Calculated properties

r2SCAN+rVV10 predicts that the band of the antisymmetric C-H stretch of CH3 bonded to N (the lower in wavenumber of 2 such; 2 modes per cell) at the reacting site after the step SiMe3(NMe2) → SiMe3* + NMe2* on bare α-quartz SiO2(0001) with a siloxane-bridged termination (1.4 nm² cell) (remark: such values missed their lab check in r2SCAN+rVV10; the product may have lower forms) has a mean harmonic wavenumber weighted by IR intensity of 3025 cm⁻¹, an anharmonic frequency (Morse estimate) of 2900 cm⁻¹ and a harmonic wavenumber with deuterium substituted for hydrogen of 2239 cm⁻¹.